With r²SCAN, we obtain for a Zn atom (bonded to 5 O; to 4 O without the defect; 3.96 Å from the defect) at an O vacancy holding one H (charge -1; as H on metal; the missing O was bonded to 1 Ga and 2 Zn; nearest metals Ga at 1.8 Å, Zn at 2.1 Å, In at 2.5 Å, Zn at 3.0 Å and Zn at 3.4 Å) in glassy InGaZnO4 (remark: not checked against measurements; a learned potential made the glass; metals trap two of the electrons, and in HSE06 such forms are almost never as stable as charge +1; includes a lasting rearrangement of the glass; without the cell's charged background, about 0.2 eV higher per unit of positive charge; with the core hole its sign may differ) an initial-state zinc 1s core-electron binding energy minus its mean value in the film without defects of -0.17 eV and an initial-state Zn 1s core-level binding energy shift relative to the same atom in the defect-free structure of -0.62 eV. Calculations on a Zn atom (bonded to 4 O; 2.81 Å from the defect) at an O vacancy holding two H (charge +2; as one H on metal and a hydroxyl; the missing O was bonded to 2 In and 2 Zn; nearest metals Zn at 1.8 Å, Zn at 2.3 Å, In at 2.5 Å, In at 2.6 Å and Zn at 2.8 Å) in a-InZnO (In:Zn = 1:3) with r²SCAN (remark: not checked against measurements; a learned potential made the glass; without the cell's charged background, about 0.2 eV higher per unit of positive charge; with the core hole its sign may differ) yield an initial-state zinc 1s core-electron binding energy minus its mean value in the film without defects of 0.13 eV and an initial-state Zn 1s core-level binding energy shift relative to the same atom in the defect-free structure of 0.34 eV. Calculations on a Zn atom (bonded to 5 O; 2.45 Å from the defect) at interstitial H (charge -1; as a hydroxyl; nearest metals Zn at 2.5 Å, Zn at 2.6 Å, Zn at 2.7 Å, Ga at 2.8 Å and Ga at 2.8 Å) in amorphous In-Ga-Zn oxide (In:Ga:Zn = 1:3:6) with r²SCAN (remark: not checked against measurements; a learned potential made the glass; metals trap two of the electrons, and in HSE06 such forms are almost never as stable as charge +1; without the cell's charged background, about 0.2 eV higher per unit of positive charge; with the core hole its sign may differ) yield an initial-state zinc 1s core-electron binding energy minus its mean value in the film without defects of -0.08 eV and an initial-state Zn 1s core-level binding energy shift relative to the same atom in the defect-free structure of 0.02 eV. Calculations on a Zn atom (bonded to 4 O; to 5 O without the defect; 2.32 Å from the defect) at an O vacancy (charge +2; the missing O was bonded to 1 In and 3 Zn; nearest metals Zn at 2.0 Å, Zn at 2.0 Å, Zn at 2.3 Å, In at 2.4 Å and In at 3.3 Å) in a-InGaZnO (In:Ga:Zn = 1:1:2) with r²SCAN (remark: not checked against measurements; a learned potential made the glass; includes a lasting rearrangement of the glass; without the cell's charged background, about 0.2 eV higher per unit of positive charge; with the core hole its sign may differ) yield an initial-state zinc 1s core-electron binding energy minus its mean value in the film without defects of 0.59 eV and an initial-state Zn 1s core-level binding energy shift relative to the same atom in the defect-free structure of 0.61 eV.